First-principles data

Q: What does PBEsol on HSE06 geometries give for the Mg_{Ga}-v_{N} complex in wurtzite GaN (P6_3mc) (charge +1, spin 1/2, about Cs symmetry, nucleus: Ga with 4 N at 1.93 to 1.98 Å, 3.06 Å from the atom with the most spin, mean of 2 alike, the higher in isotropic coupling's size of 2 such) (remark: this charge is never the stable one; rough, as it's sensitive to the k-mesh; the isotropic part lacks core polarization)?
A: The isotropic ⁶⁹Ga hyperfine coupling a is 32.8 MHz and the axial ⁶⁹Ga hyperfine coupling b (A∥ = a + 2b) is 1.74 MHz.